DFT results

crystal; symmetry; case; functional; remark; E_f [eV/atom]
rhombohedral AgLaSe2; R-3m; -; WC; doubtful: it includes the strain energy of another functional's geometry; -1.24
hexagonal WReS2Se2; P-6m2; -; rev-vdW-DF2; -; -0.46
monoclinic Nb2Ni2Zn3; C2/m; -; MACE-MPA-0 (machine-learned potential); -; -0.16
trigonal NbMoCN; P3m1; -; HSE06; doubtful: it includes the strain energy of another functional's geometry; -0.46
tetragonal TiNbCu8; P4/m; -; HSE06; doubtful: it includes the strain energy of another functional's geometry; 0.09
Cs2H2SSe; P-1; P-1 order with 100% unlike pairs; PET-OMAD-S (machine-learned potential); -; -0.77
monoclinic C6H4Br2O2S; Pc; -; MS0; doubtful: it includes the strain energy of another functional's geometry; -0.19
rhombohedral CsCdP3O6; R3; -; MACE-MPA-0 (machine-learned potential); -; -1.85
trigonal Sn3Zn3Se4Te2; P3m1; -; LDA; -; -0.22
Ca2SrCuO4; Cmmm; -; LDA; -; -2.32
tetragonal Ge2Si; I4/mmm; -; MACE-MPA-0 (machine-learned potential); doubtful; 0.37
rhombohedral bismuth diselenide; R-3m; -; PET-OMAD-S (machine-learned potential); doubtful: it includes the strain energy of another functional's geometry; -0.17
hexagonal KZnP; P-6m2; -; r²SCAN+D3(BJ)+SOC; -; -0.58
Ag2ZnSnS4; I-42m; -; LDA; doubtful: it includes the strain energy of another functional's geometry; -0.42
CoAgCu2; Pmm2; -; LDA; doubtful: it includes the strain energy of another functional's geometry; 0.28
tetragonal HfWAg; P4/nmm; -; PBEsol; -; -0.06